Simulation summary

With RPBE//rev-vdW-DF2, we obtain for SiC* on mixed Ru/Si-terminated RuSi(110) (CsCl structure) (remark: the same calculation in rev-vdW-DF2 missed its lab check) a formation energy (against CH4(g), SiH4(g) and H2(g)) of 2.56 eV.

Calculations on Cl on O's site in amorphous In-Ga-Zn oxide (In:Ga:Zn = 10:1:1) (at an O site originally bonded to Zn at 1.97 Å, In at 2.13 Å, Ga at 2.15 Å, In at 2.21 Å, Fermi level at the conduction band minimum, against ½Cl2 and ½O2) with HISS (remark: a learned potential made the glass; not checked against measurements; one site in one model) yield a formation energy (charge +1) of 1.33 eV.

With HSE06 (relaxed in HSE06), we obtain for fluorine interstitial in a-Ga2O3 (at a site where it rests at charge -1 as a fluoride ion, with F bonded to Ga at 1.92 Å, Ga at 1.92 Å, Fermi level at the conduction band minimum, against ½F2) (remark: a learned potential made the glass; not checked against measurements; one site in one model) a formation energy (charge -1) of -3.64 eV.

With r2SCAN+rVV10//rev-vdW-DF2, we obtain for atomic O on O-precovered Rh(111) (9.9 O/nm²) (1.01 nm² cell) (remark: the same calculation in rev-vdW-DF2 missed its lab check on clean surfaces; the slab's lower magnetic state isn't used) a formation energy (against H2O(g) and H2(g)) of 1.50 eV and a change in adsorption energy from the clean surface (positive if weaker) of 1.34 eV.